Simulation summary

Ir₄RhFe [Pmmm, No. 47] by r²SCAN → single-crystal elastic constant C44 206 GPa, single-crystal elastic constant C55 113 GPa, single-crystal elastic constant C66 222 GPa
PtCa₂Ge₂ [C2/m, No. 12] by r²SCAN → absorption cross section per unit volume of a small sphere in water from 400 to 700 nm 15 μm²/μm³, absorption cross section per unit volume of a small sphere in water from 700 to 1350 nm 8.5 μm²/μm³
K3AgF4 [I4/mmm] by r²SCAN → d_NN(Ag–F) 2.39 Å, d_NN(K–F) 2.58 Å
InBiS₂ [R-3m, No. 166] by r2SCAN+rVV10 → L* (CIELAB colour) 81, a* coordinate in CIELAB color space -5, b* value 1, CIELAB chroma C* 5
Ba3Se2S [P-3m1] by r2SCAN+rVV10 → average volume per atom 35 A^3/atom
Ni₅FeV₄ [P4/mmm, No. 123] by r²SCAN → average volume per atom 12 A^3/atom
Mn₁₂Sc [I-4m2, No. 119] by r²SCAN → Fermi-level density of states 0.34 per eV per atom
CeZnSiH [P3m1] by r²SCAN → total magnetic moment per atom 0.2 Bohr magnetons per atom
Ag₃ScP₂O₈ [C2/m, No. 12] by GW (G0W0@r2SCAN) → calculated band gap 3.9 eV
AlNi₃Y₂Si₄ [P-4m2, No. 115] by r²SCAN → free-carrier plasma frequency 4.53 eV, Fermi-surface rms average of v_F 6.17 ×10⁵ m/s, interconnect figure of merit ρλ 15.7 ×10⁻¹⁶ Ω m², lowest Drude plasma frequency 2.69 eV, ħω_p (max) 5.22 eV, resistivity–mean free path product along the best axis 12.1 ×10⁻¹⁶ Ω m²
AlNb₂Ta₃ [Cmmm, No. 65] by r²SCAN → bulk modulus K 181 GPa
Ga₁₅Zn [P-6m2, No. 187] by r²SCAN → reflectivity at 450 nm 89 %, reflectivity at 550 nm 89 %, reflectivity at 633 nm 87 %, reflectivity at 650 nm 87 %
MoAl2 [Cmcm] by r²SCAN → unscreened Drude plasma energy 1.96 eV, unscreened plasma energy (minimum over polarisation directions) 1.75 eV, first (lowest) plasmon energy 18.88 eV, solar absorptance α_s (opaque) 54 %, T_lum (film thickness 10 nm) 24 %, hyperbolic bandwidth 0.00 eV
Ga₂ZnRuLa [P4/mmm, No. 123] by r²SCAN → ε_2^inter(3 eV) 13, ε_2^inter(5 eV) 8.4
NH4N5 [Pcca] by HSE06 → calculated band gap 7.2 eV
Sn₅In [P-1, No. 2], 119Sn Mössbauer spectroscopy by r²SCAN → mean isomer shift δ with respect to CaSnO₃ or SnO₂ 2.55 mm/s